Computed values

Crystal & Space group & Method & Calculated direct gap E$_g$^dir [eV] & Calculated band gap with SOC [eV] \\
\hline
IrAsTe & P21/c & r²SCAN & 0.86 & 0.26 \\